Computed values

Within one-shot HSE06 on r²SCAN+rVV10 orbitals and geometries, a free-standing (10-10) film of 6 cation layers cut from wurtzite (P63mc) GaN (2×1 cell, bare, doped with 1 Y for Ga per 33 Å² cell, dopants in the outermost cation layer) (remark: the same calculation in r2SCAN+rVV10 missed its lab check) is found to have a segregation energy relative to the middle of the film (negative = favorable) of -1.125 eV per Y.